monoclinic HfO2 (P21/c), Ni on Hf's site, charge -1, spin 1/2, about C1 symmetry, nucleus: Ni with 6 O at 1.86 to 2.22 Å, part of the defect and with the most spin by HSE (remark: the ground state is unsure) → atomic spin population (Voronoi partitioning) 1.025 electrons, l = 0 projected spin population in the atom's PAW sphere 0.007 electrons, site-projected net spin of p character (PAW sphere) 0.004 electrons, integrated d spin density inside the atomic PAW sphere 1.003 electrons
orthorhombic N2 O1 Si2 (Cmc21), pair made of oxygen on the nitrogen site and a nitrogen-site vacancy, charge -1, spin 1/2, about C1 symmetry, nucleus: Si with 1 O at 1.65 Å, 2 N at 1.75 to 1.77 Å and 1 Si at 2.25 Å, 2.25 Å from the atom with the most spin by HSE → atomic spin population (Voronoi partitioning) 0.072 electrons, l = 0 projected spin population in the atom's PAW sphere -0.002 electrons, site-projected net spin of p character (PAW sphere) 0.004 electrons, integrated d spin density inside the atomic PAW sphere 0.011 electrons
diamond cubic Si (Fd-3m), Pt on Si's site next to interstitial F, charge 0, spin 1/2, about Cs symmetry, nucleus: F with 2 Si at 1.72 to 1.85 Å, part of the defect, 3.04 Å from the atom with the most spin by DD-PBE0 on HSE06 geometries (remark: sensitive to the k-mesh) → atomic spin population (Voronoi partitioning) 0.003 electrons
α-quartz SiO2, pair made of a substitutional germanium impurity at the silicon site and a substitutional nitrogen impurity at the oxygen site, charge +1, spin 1, about C1 symmetry, nucleus: Si with 3 O at 1.58 Å and 1 N at 1.81 Å, 1.81 Å from the atom with the most spin by HSE → atomic spin population (Voronoi partitioning) -0.007 electrons, l = 0 projected spin population in the atom's PAW sphere -0.005 electrons, site-projected net spin of p character (PAW sphere) -0.014 electrons, integrated d spin density inside the atomic PAW sphere -0.001 electrons
β-Si3N4 (P63/m), C on N's site next to a vacancy of N, charge +1, spin 1/2, on the N site with 3 Si at a mean 1.74 Å and the N site with 3 Si at a mean 1.74 Å, about C1 symmetry, nucleus: C with 3 Si at 1.82 to 1.85 Å, part of the defect and with the most spin by r2SCAN on HSE06 geometries (remark: this charge is never the stable one) → atomic spin population (Voronoi partitioning) 0.771 electrons
4H-SiC, pair made of a substitutional fluorine impurity at the carbon site and the oxygen interstitial, 4H polytype, charge 0, spin 1/2, on the quasi-cubic site of C, about Cs symmetry, nucleus: Si with 4 C at 1.88 to 1.89 Å, 2.91 Å from the atom with the most spin, mean of 2 alike by HSE (remark: probably depends on the cell's size) → atomic spin population (Voronoi partitioning) 0.003 electrons, l = 0 projected spin population in the atom's PAW sphere 0.002 electrons
tetragonal Hf1 O4 Si1 (I41/amd), silicon on the hafnium site, charge +2, spin 1, about C1 symmetry, nucleus: Si with 4 O at 1.60 to 1.72 Å, 1.72 Å from the atom with the most spin by DD-PBE0 on HSE06 geometries (remark: a lower, rearranged state exists) → atomic spin population (Voronoi partitioning) -0.008 electrons
ZrSiO4 (I41/amd), vacancy of Zr, charge +1, spin 1/2, about C1 symmetry, nucleus: Si with 4 O at 1.60 to 1.70 Å, 1.7 Å from the atom with the most spin by PBEsol on HSE06 geometries (remark: the state is in doubt) → atomic spin population (Voronoi partitioning) -0.005 electrons
cubic In2O3, pair made of a substitutional silicon impurity at the indium site and an oxygen self-interstitial, charge +2, spin 1/2, on the In site with 6 O at a mean 2.19 Å, about C1 symmetry, nucleus: O with 1 Si at 1.77 Å and 2 In at 2.21 to 2.25 Å, 2.36 Å from the atom with the most spin by r2SCAN on HSE06 geometries → atomic spin population (Voronoi partitioning) 0.103 electrons
cubic diamond (C), substitutional chlorine atom, charge +2, spin 1/2, about C3v symmetry, nucleus: C with 4 C at 1.52 to 1.54 Å, 3.67 Å from the atom with the most spin, mean of 3 alike by r2SCAN on HSE06 geometries → atomic spin population (Voronoi partitioning) 0.010 electrons
zinc-blende Si0.5Ge0.5 (F-43m), pair made of a silicon-site vacancy and the hydrogen interstitial, an ordered alloy, charge -1, spin 1, about C3v symmetry, nucleus: Si with 4 Ge at 2.40 to 2.43 Å, 2.43 Å from the atom with the most spin, mean of 6 alike by PBEsol on HSE06 geometries → atomic spin population (Voronoi partitioning) 0.054 electrons
rutile SnO2 (P42/mnm), vacancy of O, charge +1, spin 1/2, about C2v symmetry, nucleus: Sn with 6 O at 2.05 to 2.12 Å, 3.71 Å from the atom with the most spin by HSE → atomic spin population (Voronoi partitioning) 0.013 electrons, l = 0 projected spin population in the atom's PAW sphere 0.012 electrons, site-projected net spin of p character (PAW sphere) 0.005 electrons, integrated d spin density inside the atomic PAW sphere 0.004 electrons, f-orbital spin population in the atom's PAW sphere 0.001 electrons
hexagonal La2O3 (P-3m1), vacancy of O next to a vacancy of O, charge +1, spin 1/2, on the O site with 6 La at a mean 2.73 Å and the O site with 4 La at a mean 2.39 Å, about Cs symmetry, nucleus: La with 6 O at 2.33 to 2.74 Å, 6.69 Å from the atom with the most spin by r2SCAN on HSE06 geometries → atomic spin population (Voronoi partitioning) 0.109 electrons
alpha-quartz GeO2 (P3121), F on O's site, charge 0, spin 1/2, about C1 symmetry, nucleus: F with 1 Ge at 1.74 Å, part of the defect, 2.49 Å from the atom with the most spin by r2SCAN on HSE06 geometries (remark: this charge is never the stable one) → atomic spin population (Voronoi partitioning) 0.098 electrons
HfZrO4 (Pc), C on O's site next to a vacancy of O, polar orthorhombic phase, Hf and Zr in alternate (001) planes, charge +3, spin 1/2, on the O site with 1 Hf and 2 Zr at a mean 2.11 Å and the O site with 2 Hf and 1 Zr at a mean 2.11 Å, about C1 symmetry, nucleus: Hf with 5 O at 2.05 to 2.11 Å and 1 C at 2.19 Å, 2.19 Å from the atom with the most spin by r2SCAN on HSE06 geometries → atomic spin population (Voronoi partitioning) 0.042 electrons
ZnO (zinc oxide), substitutional carbon impurity at the oxygen site, charge 0, spin 1, about C1 symmetry, nucleus: O with 4 Zn at 1.97 to 2.00 Å, 3.18 Å from the atom with the most spin, mean of 2 alike by r2SCAN on HSE06 geometries → atomic spin population (Voronoi partitioning) 0.046 electrons
zinc-blende GaP (F-43m), vacancy of Ga, charge -1, spin 1, about C3v symmetry, nucleus: P with 4 Ga at 2.36 to 2.39 Å, 3.91 Å from the atom with the most spin, mean of 6 alike by HSE → atomic spin population (Voronoi partitioning) 0.039 electrons, l = 0 projected spin population in the atom's PAW sphere 0.002 electrons, site-projected net spin of p character (PAW sphere) 0.024 electrons
monoclinic ZrO2 (P21/c), oxygen-site vacancy, charge -1, spin 1/2, on the O site with 4 Zr at a mean 2.21 Å, about C1 symmetry, nucleus: Zr with 7 O at 2.05 to 2.29 Å, 5.81 Å from the atom with the most spin by HSE → atomic spin population (Voronoi partitioning) 0.012 electrons, l = 0 projected spin population in the atom's PAW sphere 0.003 electrons, integrated d spin density inside the atomic PAW sphere 0.009 electrons
α-Al2O3 (R-3c), aluminum-site vacancy, charge +2, spin 3/2, about C1 symmetry, nucleus: Al with 6 O at 1.82 to 2.00 Å, 3.49 Å from the atom with the most spin by DD-PBE0 on HSE06 geometries (remark: a lower, rearranged state exists; the state is in doubt) → atomic spin population (Voronoi partitioning) -0.009 electrons